compound; case; method; remark; coadsorption energy E_coads of both reactant molecules (negative = bound) [eV]; net energy change from isolated reactants to isolated products [eV]; reaction energy from separated reactants to adsorbed products [eV]; energy required to desorb the volatile reaction product [eV]
amorphous SiO2 with 4.1 OH per nm²; "etch step (*O)2Si(OH)2 + H2O(g) + H2O(g) → (*O)Si(OH)3 + *OH + H2O(g) (H2O breaking the Si-O back bond, with a second H2O as the proton's relay; once the site has reacted with 1 H2O), at the Si that starts bonded to O at 1.62, O at 1.63, O at 1.63 and O at 1.64 Å, whose 1.63 Å bond breaks, 1.45 nm² cell"; HSE06-D3(BJ)//r2SCAN+rVV10 with a ωB97M-V cluster correction; "not checked against measurements; one patch of a glass that a learned potential made; one site of one small amorphous model; the surface is metastable, as it has a lower form"; -1.30; -0.38; -0.90; 0.51